Simulation summary

compound  space group  system  experimental value  theory  result
ZnMn3Te4  P-43m  -  -  PET-OMat-S (machine-learned potential)  lowest zone-center optical phonon frequency (negative if imaginary) 49.87 cm-1
anatase HfO2  I4_1/amd  -  HfO2 (phase not stated): electronic permittivity 4 (refractive index squared)  GGA-PBE  lowest zone-center optical phonon frequency (negative if imaginary) 114.5 cm-1; mean high-frequency relative permittivity 4.080
GaSb  I-4m2  uniaxially strained by -1.5% along [110]  -  RPBE  lowest zone-center optical phonon frequency (negative if imaginary) 44.24 cm-1
SrPbDySbO6  F-43m  -  -  SevenNet-0 (machine-learned potential)  lowest zone-center optical phonon frequency (negative if imaginary) -163.9 cm-1